{"compound": "bare W(100)", "system": "one impact of a neutral 25 eV He atom, incident along the normal, on a line that passes 0.81 Å from W at the top and 1.67 Å from W 1.5 Å below the top, slab at 0 K, depths below the host's highest atom, negative above it", "method": "r2SCAN molecular dynamics", "remark": "one trajectory, not a mean", "distance from the projectile to its nearest atom (at 12.5 fs) [Å]": 1.82, "distance from the projectile to its nearest atom (at 14.6 fs) [Å]": 1.56, "distance from the projectile to its nearest atom (at 22.4 fs) [Å]": 1.25, "distance from the projectile to its nearest atom (at 27.5 fs) [Å]": 1.06, "distance from the projectile to its nearest atom (at 30.2 fs) [Å]": 1.25, "distance from the projectile to its nearest atom (at 41.2 fs) [Å]": 2.03}
{"compound": "bare Pt(111)", "system": "one impact of a neutral 4 eV Xe atom, incident at 45° from the normal, on a line that passes 1.59 Å from Pt at the top and 1.69 Å from Pt at the top, slab at 0 K, depths below the host's highest atom, negative above it", "method": "r2SCAN molecular dynamics", "remark": "one trajectory, not a mean", "distance from the projectile to its nearest atom (at 1.3 fs) [Å]": 4.45, "distance from the projectile to its nearest atom (at 27.2 fs) [Å]": 3.96, "distance from the projectile to its nearest atom (at 53.6 fs) [Å]": 3.51, "distance from the projectile to its nearest atom (at 80.2 fs) [Å]": 3.13, "distance from the projectile to its nearest atom (at 107.7 fs) [Å]": 2.73, "distance from the projectile to its nearest atom (at 137.3 fs) [Å]": 2.38}
{"compound": "Si(100)-(2×1) with Br-saturated dimers (1 Br on each dimer Si)", "system": "one impact of a neutral 50 eV Ar atom, incident along the normal, aimed at a point 0.1 Å from the highest atom, which is Br, on a line that passes 0.10 Å from Br 2.1 Å above the top and 0.70 Å from Si at the top, slab at 0 K, depths below the host's highest atom, negative above it", "method": "r2SCAN molecular dynamics", "remark": "one trajectory, not a mean", "distance from the projectile to its nearest atom (at 43.5 fs) [Å]": 4.08}
{"compound": "fluorinated m-HfO₂(1̄11) slab with F coverage of 18.3 nm⁻²", "system": "one impact of a neutral 25 eV Ar atom, incident along the normal, aimed at a point 0.1 Å from the highest Hf atom, on a line that passes 0.54 Å from F 1.8 Å above the top and 0.10 Å from Hf at the top, slab at 0 K, depths below the host's highest atom, negative above it", "method": "r2SCAN molecular dynamics", "remark": "one trajectory, not a mean", "distance from the projectile to its nearest atom (at 1.2 fs) [Å]": 3.22, "distance from the projectile to its nearest atom (at 7.1 fs) [Å]": 2.58, "distance from the projectile to its nearest atom (at 13.1 fs) [Å]": 1.97, "distance from the projectile to its nearest atom (at 19.7 fs) [Å]": 1.57, "distance from the projectile to its nearest atom (at 21.4 fs) [Å]": 1.58, "distance from the projectile to its nearest atom (at 30.5 fs) [Å]": 2.27}
{"compound": "amorphous Si₃N₄ with NH₂ and NH (rearranged configuration)", "system": "one impact of a neutral 25 eV Ar atom, incident along the normal, on a line that passes 1.32 Å from N 3.1 Å below the top and 1.86 Å from N 2.8 Å below the top, slab at 0 K, depths below the host's highest atom, negative above it", "method": "r2SCAN molecular dynamics", "remark": "one trajectory, not a mean; a learned potential made the glass", "distance from the projectile to its nearest atom (at 35.3 fs) [Å]": 1.62, "distance from the projectile to its nearest atom (at 53.1 fs) [Å]": 2.07, "distance from the projectile to its nearest atom (at 82.7 fs) [Å]": 2.61, "distance from the projectile to its nearest atom (at 112.5 fs) [Å]": 2.33, "distance from the projectile to its nearest atom (at 143.8 fs) [Å]": 2.61, "distance from the projectile to its nearest atom (at 175 fs) [Å]": 3.29}
{"compound": "graphite (0001)", "system": "one impact of a neutral 14 eV Ar atom, approach at 45° from perpendicular, extrapolated incoming path passing two first-layer C atoms at 1.47 and 0.92 Å, target temperature 0 K, depth increasing inward from the highest host atom", "method": "r2SCAN molecular dynamics", "remark": "one trajectory, not a mean", "distance from the projectile to its nearest atom (at 1.3 fs) [Å]": 3.48, "distance from the projectile to its nearest atom (at 9.2 fs) [Å]": 3.07, "distance from the projectile to its nearest atom (at 17.2 fs) [Å]": 2.71, "distance from the projectile to its nearest atom (at 25.4 fs) [Å]": 2.26, "distance from the projectile to its nearest atom (at 34.8 fs) [Å]": 2.02, "distance from the projectile to its nearest atom (at 46.1 fs) [Å]": 2.26}
{"compound": "bare Mo(110) surface", "system": "one impact of a neutral 15 eV Ar atom, at normal incidence, aiming point 0.1 Å from the highest Mo atom, line of incidence 0.10 Å from surface Mo and 1.47 Å from Mo at a depth of 2.1 Å, substrate at 0 K, depths relative to the highest substrate atom, positive into the substrate", "method": "r2SCAN molecular dynamics", "remark": "one trajectory, not a mean", "distance from the projectile to its nearest atom (at 69.6 fs) [Å]": 3.83, "distance from the projectile to its nearest atom (at 83.6 fs) [Å]": 4.32}
{"compound": "rearranged form of amorphous SiO2 with F", "system": "one impact of a neutral 5 eV Cl atom, incident along the normal, aimed at a point 0.1 Å from the highest Si atom, on a line that passes 0.89 Å from F 0.8 Å above the top and 0.10 Å from Si 0.4 Å below the top, slab at 0 K, depths below the host's highest atom, negative above it", "method": "r2SCAN molecular dynamics", "remark": "one trajectory, not a mean; a learned potential made the glass", "distance from the projectile to its nearest atom (at 112.4 fs) [Å]": 2.19, "distance from the projectile to its nearest atom (at 154.3 fs) [Å]": 2.47, "distance from the projectile to its nearest atom (at 190.3 fs) [Å]": 2.75, "distance from the projectile to its nearest atom (at 217.3 fs) [Å]": 3.35}
{"compound": "bare Cu(111)", "system": "one impact of a neutral 25 eV Ar atom, incident along the normal, aimed at a point 0.1 Å from the middle of the widest gap between the top atoms, on a line that passes 1.36 Å from Cu at the top and 1.47 Å from Cu at the top, slab at 0 K, depths below the host's highest atom, negative above it", "method": "r2SCAN molecular dynamics", "remark": "one trajectory, not a mean", "distance from the projectile to its nearest atom (at 1.2 fs) [Å]": 3.96, "distance from the projectile to its nearest atom (at 7.1 fs) [Å]": 3.36, "distance from the projectile to its nearest atom (at 13 fs) [Å]": 2.78, "distance from the projectile to its nearest atom (at 19.1 fs) [Å]": 2.24, "distance from the projectile to its nearest atom (at 25.5 fs) [Å]": 1.80, "distance from the projectile to its nearest atom (at 30.1 fs) [Å]": 1.64}